First-principles data

When C on N's site next to Ca on Al's site in wurtzite AlN (space group P63mc) (charge +1, spin 1/2, about Cs symmetry, nucleus: Al with 4 N at 1.86 to 1.94 Å, 1.94 Å from the atom with the most spin) is calculated with PBEsol on HSE06 geometries (remark: this charge is never the stable one; the isotropic part lacks core polarization), the ²⁷Al Fermi contact coupling A_iso is -15.6 MHz and the ²⁷Al anisotropic hyperfine constant b (A∥ = a + 2b) is 0.60 MHz.
When Na on Al's site in α-Al2O3 (space group R-3c) (charge -1, spin 1/2, about C1 symmetry, nucleus: Al with 6 O at 1.81 to 2.04 Å, 1.88 Å from the atom with the most spin) is calculated with hybrid DFT (HSE06) (remark: the isotropic part lacks core polarization), the ²⁷Al Fermi contact coupling A_iso is -25.9 MHz and the ²⁷Al anisotropic hyperfine constant b (A∥ = a + 2b) is 0.89 MHz.